compound	case	method	remark	result
F⁺ fragment ion production via e⁻ + MnO2F → MnO2 + F⁺ + 2e⁻ in the gas phase	-	B2GP-PLYP-D3(BJ)//ωB97X-D3(BJ)	not checked against measurements; a ground state's spin is unsure; spin-contaminated	thermochemical threshold energy at 0 K 22.12 eV
two-atom system of uncharged Ar and Se in free space	lowest electronic state found	scalar-relativistic r²SCAN	-	highest occupied orbital energy (1.1 Å apart) -4.18 eV; highest occupied orbital energy (1.2 Å apart) -4.36 eV; highest occupied orbital energy (1.3 Å apart) -4.55 eV; highest occupied orbital energy (1.4 Å apart) -4.74 eV; highest occupied orbital energy (1.5 Å apart) -4.92 eV; highest occupied orbital energy (1.6 Å apart) -5.07 eV